Calculated properties

With PBEsol, we obtain for O'3-sodium nickel dioxide a shear modulus of a randomly oriented polycrystal of 69.3 GPa, a polycrystalline Young's modulus E of 175 GPa, an effective isotropic Poisson ratio of 0.263, a C11 of 182 GPa, a C12 of 90.0 GPa and a C13 of 64.0 GPa.